| crystal | system | method | remark | result |
|---|---|---|---|---|
| hydroxylated (-111) face of monoclinic-phase HfO2 bearing 2.3 terminal and 2.3 bridging OH groups per square nanometer | C atom (in C4H10Ga; bonded to 3 H and C; 2.0 Å above the adsorbate-free surface's top heavy atom) of the adsorbed product of the step O-H* + GaEt3 → O-GaEt2* + C2H6, adsorption density 0.76 nm⁻² | r²SCAN ΔSCF on r²SCAN+rVV10 geometries | its lab check passed, but had no case like this; the product may have lower forms | C 1s core ionization energy (relative to the vacuum level of the surface with no adsorbate, calibrated using one experimental peak) 289.54 eV |
| amorphous multicomponent oxide with In, Ga and Zn cations in a mole ratio of 4:2:3 | O atom (bonded to 3 In; 2.72 Å from the defect) at interstitial H (charge -1; as a hydroxyl; nearest metals Zn at 2.4 Å, In at 2.7 Å, In at 2.8 Å, In at 2.8 Å and Ga at 3.4 Å) | LAK on r²SCAN geometries | such values missed their lab check; a learned potential made the glass; it may ionize in a larger cell; metals trap two of the electrons, and in HSE06 such forms are almost never as stable as charge +1; includes a lasting rearrangement of the glass | C_Q(¹⁷O) 5.65 MHz |
| 5-atom Ni nanocluster on the CH3-capped Si(111) surface, one CH3 per top Si atom | most stable configuration found, no reaction with the surface | rev-vdW-DF2 | the same calculation in r2SCAN+rVV10 missed its lab check; an atom lies within the surface; the lowest form lies wholly beneath the top layer; a larger cell may hold a lower, longer shape | energy gain per atom on clustering of isolated adatoms (positive if clustering is favourable) 0.29 eV; single-atom removal energy, referenced to an isolated adatom on the surface 0.30 eV; per-atom energy with the bulk metal as zero 0.52 eV; E_frag (3 + 2 atoms, fragments adsorbed) 0.85 eV |
| initially bare Ru(10-10), after adsorbing 26.2 H per nm² | 0.92 nm² cell | r²SCAN+rVV10 | from a provisional projection; r2SCAN+rVV10's magnetism here may be an artefact | avg. ICOHP (Ru–Ru back bonds, intact), before modification, surface Ru binding 2 added H -1.56 eV; average back-bond ICOHP to Ru after surface modification (unbroken bonds, surface Ru with 2 added H) -1.48 eV |
| reaction Ru(dmbd)(CO)3* → Ru(CH3C(CH2)C(CH2)CH2)(CO)3* + H* on Al-terminated RuAl(100) precovered with 1.9 CH3CH(CH2)CH3 per nm² | 1.61 nm² cell, dmbd: 2,3-dimethylbutadiene | r²SCAN+rVV10//rev-vdW-DF2 | the same calculation in rev-vdW-DF2 missed its lab check on clean surfaces' barriers; any barrier to entering the layer is left out; DFT didn't follow the whole path | apparent activation energy relative to the gas-phase reactant -0.21 eV |
| hydroxylated α-cristobalite SiO2(101) (single silanols, 4.9 OH/nm²) | Si atom (in Cl2HO3Si; bonded to O and 2 Cl, and to O of the surface) of the adsorbed product of the step O-SiHCl2* + O3 → O-SiCl2(OOOH)* (earlier: SiHCl3 binds at O-H and loses Cl as HCl), adsorption density 0.61 nm⁻² | HSE06 ΔSCF on r²SCAN+rVV10 geometries | its lab check passed, but had no case like this; the product may have lower forms | Si 2p3/2 core ionization energy (relative to the vacuum level of the surface with no adsorbate, calibrated using one experimental peak) 109.25 eV; XPS chemical shift of Si 2p3/2 from the substrate component 0.56 eV |
| amorphous Ga-Zn oxide (Ga:Zn = 1:5) | Zn atom (bonded to 4 O; 3.53 Å from the defect) at an O vacancy (charge 0; the missing O was bonded to 1 Ga and 2 Zn; nearest metals Ga at 1.5 Å, Zn at 1.5 Å, Zn at 1.8 Å, Ga at 3.1 Å and Zn at 3.2 Å) | LAK on r²SCAN geometries | such values missed their lab check; a learned potential made the glass | C_Q (e²qQ/h) of ⁶⁷Zn -16.7 MHz |
| Hf(CH3O)(MeCp)2(NH3) adsorbed on Hf/N-terminated HfN(100) | - | rev-vdW-DF2 | this method missed its lab check | formation energy E_f with respect to solid hafnium and gaseous CH4, H2O, NH3 and H2 8.52 eV |